We ran HSE on Sr$_3$SbI$_3$ (Pm-3m, no. 221) and found that its computed minimum direct band gap is 1.93 eV.